First-principles data

Nb2Pd2GeSi (Pmc21) was studied in PBEsol, where its bulk modulus equals 205 GPa.
Mg₂Cd₂Se₃Te (C2) was studied in WC, where its hole mass (harmonic mean over directions) equals 0.343 m_e.
Mn₄Ni₅ (I4/mmm) was studied in PBEsol (remark: not the ground state; doubtful), where its volume equals 10 Å³/atom.
SbAlPAs (R3m) was studied in RPA@r2SCAN, where its formation energy equals 0.1 eV/atom.
K₂CaMn₂Te₄ (Cm) was studied in r²SCAN, where its volume equals 34 Å³/atom.
Ag2HgSiS4 (Pmn21) was studied in SCAN, where its theoretical band gap equals 0.9 eV.
BaSbO3 (C2/m) (+1.5% uniaxial strain along [001]) was studied in HSE06, where its lattice constant a equals 10.38 Å, its lattice constant b equals 5.946 Å, its lattice constant c equals 6.091 Å, its density equals 6.692 g/cm³, its mean distance to the nearest neighbour equals 2.189 Å and its shortest distance from Sb to its first shell of neighbours equals 2.004 Å.
Within PBEsol, Ag₂Pd₂SbAs (P4mm) is found to have a density of states within about 0.2 eV of the Fermi level of 0.379 states/eV per atom.
Within evGW0@r2SCAN, BaAl₂TiO₆ (P4/mmm) (on the lattice of BaAl2HfO6) is found to have a theoretical smallest direct gap of 2.098 eV.
Within HSE06, Zr₂VNiGe₂ (P-4m2) (remark: doubtful: it includes the strain energy of another functional's geometry) is found to have a formation energy of -0.8 eV/atom.
wolframite-type scandium orthotantalate (P2/c) (-1.2% uniaxial strain along [010]) was studied in PET-MAD-S 1.6 (machine-learned potential), where its volume equals 12 Å³/atom.
Within r²SCAN, Pb2NbSnO6 (P4/mmm) is found to have a density of 8.797 g/cm³, a mean distance to the nearest neighbour of 2.192 Å, a lattice constant a of 4.085 Å and a mean distance from the Nb site to its 6 nearest neighbours of 2.026 Å.